orthorhombic palladium monogermanide, neutral Ge interstitial, supercell size: 32 atoms / r2SCAN / density of states within about 0.4 eV of the Fermi level 0.297 states/eV per atom